Calculated properties

Task: estimate the optB88-vdW on rev-vdW-DF2 geometries result for an ordered monolayer of the silanetriol C12H28O3Si (O-H* + R-Si(OH)3 → O-Si(OH)2R* + H2O, R = dodecyl) on hydroxylated α-quartz SiO$_{2}$(0001) (9.7 geminal silanols/nm²) (3.25 molecules/nm², 2 per cell) (remark: this kind of calculation missed its lab check; such changes were mostly too negative; the silanes aren't cross-linked).
Answer: work function shift ΔΦ on coating (vacuum-level step, excluding band bending) 0.32 eV

Q: What does rev-vdW-DF2 give for an ordered monolayer of the thiol C10H5F17S (R-SH → RS* + H*, R = 1H,1H,2H,2H-perfluorodecyl, H* on a surface anion) on bare Cu2O(111) (2.15 molecules per nm², 2 per cell) (remark: this kind of calculation missed its lab check; such changes were mostly too negative; a non-stoichiometric surface may be more stable; includes a rearrangement of the surface)?
A: The work function shift ΔΦ on coating (vacuum-level step, excluding band bending) is -0.72 eV.